Formula & Symmetry & System & Theory & Mean distance to the closest neighbouring atom [Å] & Shortest Pt nearest-neighbour distance [Å] & Distance from platinum to the furthest atom in its first coordination sphere [Å] \\
\hline
Co2PtNiSi4 & Pm, No. 6 & [100]–[010] shear strain: +6.75% & DFT (PBE) & 2.285 & 2.398 & 2.868 \\